DFT results

ilmenite-type NiTiO3 | PBEsol+U (remark: not the ground state) | largest spin moment on one atom 1.787 μB [experimental value: ordered moment = 2.2 μB (trigonal, for Ni, 4.2 K)]